Ba₂PdHgO₄ [P4/mmm] by r2SCAN (remark: doubtful: it includes the strain energy of another functional's geometry) -> energy of formation -1.71 eV/atom
Sc₆GaC₂Bi [P4/mmm] by LDA -> energy of formation -0.79 eV/atom